SrZrPI (R3m); sX-LDA (remark: doubtful: the average over energy may be far from the value at the Fermi level itself, and can even change the other way); density of states within about 0.4 eV of the Fermi energy: 0.555 states/eV per atom
orthorhombic perovskite CsPbCl3, point defect Al_Pb, doped with 12.5% aluminum; HSE06 hybrid DFT; calculated largest spacing between adjacent energy levels near the Fermi level: 2.498 eV; calculated E_LUMO − E_HOMO: 0.000 eV
ordered Mg0.5Zn0.5Ga2O4 (C2/m), neutral point defect Mg_Ga (4-fold site), relative to the pure elements, supercell of 28 atoms; DFT (PBEsol); formation energy E_f: 0.16 eV
HfTa5Mn6 (Cmmm); DFT (PBEsol); cell length a: 4.298 Å; lattice constant b: 12.88 Å; c-axis length: 6.077 Å; mass per unit volume: 13.95 g cm⁻³; average nearest-neighbor distance: 2.610 Å; minimum interatomic distance: 2.601 Å
WCo2Ni, (100) film, about 9 Å thick ({110} on the underlying tetragonal axes), with Ir for the outermost Co; r2SCAN meta-GGA; density of states within about 0.2 eV of the Fermi energy: 0.884 states/eV per atom
La3Pd2Ni7 (C2/m); r2SCAN meta-GGA; cell length a: 8.828 Å; lattice constant b: 5.095 Å; c-axis length: 8.995 Å
Ga3PAsSb (Cm); r2SCAN meta-GGA; cell length a: 21.08 Å; lattice constant b: 4.054 Å; c-axis length: 6.683 Å; conventional-cell β: 90.01 °
Ba2CaAu (P4mm), point defect Sr_Ba (9-fold site), substitution level 1/16; r2SCAN meta-GGA; density of states within about 0.4 eV of the Fermi energy: 0.973 states/eV per atom
Ta3TiVC5 (R3m), point defect Hf_Ta (site 3 of 3), substitution level 1/12; r2SCAN+SOC (remark: doubtful: the cells may differ in a second way, such as a distortion that only some of them made, so their differences needn't come from the stated change); density of states within about 0.4 eV of the Fermi energy: 0.315 states/eV per atom
Pb7SSe4Te2 (I4mm), neutral point defect Vac_Pb (site 3 of 7), periodic cell with 28 atoms; HISS; calculated largest spacing between adjacent energy levels near the Fermi level: 0.733 eV; calculated E_LUMO − E_HOMO: 0.733 eV
TaNb2W8 (C2/m), (001) surface, 20.6 Å film; DFT (PBEsol); work function Φ: 3.96 eV
Ca2Ga2O5 (Ima2), Cu substituting for Ca, 1 in 8; HSE06 hybrid DFT; calculated largest spacing between adjacent energy levels near the Fermi level: 3.326 eV; calculated E_LUMO − E_HOMO: 3.326 eV; total magnetic moment per cell: 1 μ_B; maximum atom-resolved spin moment: 0.748 μ_B
TiWCoPt (Pmmm), point defect Pb_Pt, substitution level 1/8; HSE06 hybrid DFT; density of states within about 0.4 eV of the Fermi energy: 0.541 states/eV per atom
PtSi2 (Fm-3m); r2SCAN+SOC; density of states within about 0.4 eV of the Fermi energy: 0.257 states/eV per atom
ordered Sn0.5Ge0.5SSe0.5Te0.5 (P1); rev-vdW-DF2; cell volume per atom: 24.9 Å³/atom
(111)-oriented Rh3Sn surface (Pm-3m), film thickness 9.0 Å; r2SCAN meta-GGA; average nearest-neighbor distance: 2.710 Å; separation of the film's two opposite outermost atomic planes: 6.971 Å; minimum interatomic distance: 2.695 Å
Ca2Pt3PdAl4 (P-4m2), neutral point defect Vac_Pd, relative to the pure elements, supercell of 40 atoms; r2SCAN+D3(BJ); formation energy E_f: 1.21 eV
ordered Cd0.75Zn0.25S0.25Se0.75 (P3m1), point defect Bi_Se (site 2 of 3), substitution level 1/12; DFT-LDA (remark: doubtful: the moment doesn't fit the electron count, so bands are partly filled on this k-mesh); total magnetic moment per cell: 0.664 μ_B; maximum atom-resolved spin moment: 0.333 μ_B
Sr8Te3SeH8 (C2/m); SCAN (remark: doubtful: it includes the strain energy of another functional's geometry); formation energy per atom: -1.20 eV per atom
(001)-oriented RhAg8 surface (I4/mmm), film thickness 6.1 Å; HSE06 hybrid DFT; calculated band gap: 0.00 eV
Ba2LaTaO6 (R-3), point defect Y_Ba, substitution level 1/8; r2SCAN+rVV10+SOC; calculated largest spacing between adjacent energy levels near the Fermi level: 4.147 eV; calculated E_LUMO − E_HOMO: 0.000 eV
BaLaZn4 (P6/mmm); DFT (PBEsol); elastic constant C33: 55.25 GPa; elastic constant C44: 6.46 GPa; Poisson's ratio ν_H in the Hill approximation: 0.357
YRhBi2 (C2/m); HSE06 hybrid DFT; density of states within about 0.2 eV of the Fermi energy: 0.502 states/eV per atom
IrAu8 (I4/mmm), Cu substituting for Au (next to 11 Au and 1 Ir), 6.25% Cu; r2SCAN+D3(BJ)-ATM+SOC; density of states within about 0.4 eV of the Fermi energy: 0.524 states/eV per atom